Simulation summary

With DFT-HSE06, we obtain for LiHS (Ama2) a theoretical smallest direct gap of 4.669 eV.